Computed values

Task: estimate the HSE06 result for K15Sc7Ir8O30 (space group C2/m, No. 12).
Answer: formation energy from the elements -1.86 eV/atom

Q: What does r2SCAN give for AcRh2Ge (space group Cmcm, No. 63) (treated as non-magnetic)?
A: The formation energy from the elements is -0.68 eV/atom.

Q: What does r2SCAN give for Rb5Mn2O8(O2)2 (space group P-1)?
A: The formation energy from the elements is -1.47 eV/atom.

Q: What does r2SCAN give for Ti4TaC5 (space group I4/m, No. 87)?
A: The formation energy from the elements is -0.97 eV/atom.

Q: What does r2SCAN+rVV10 give for Ba40ZrBi15O16 (space group I4/mmm, No. 139)?
A: The formation energy from the elements is -1.84 eV/atom.

Q: What does r2SCAN give for Si15C17 (space group Pm, No. 6)?
A: The formation energy from the elements is -0.18 eV/atom.

Task: estimate the r2SCAN+U+rVV10 result for Li4Ni9O11 (space group R-3m, No. 166).
Answer: formation energy from the elements -1.40 eV/atom

Task: estimate the r2SCAN+rVV10 result for Mg2ZnTe3 (space group Pnnm).
Answer: formation energy from the elements -0.83 eV/atom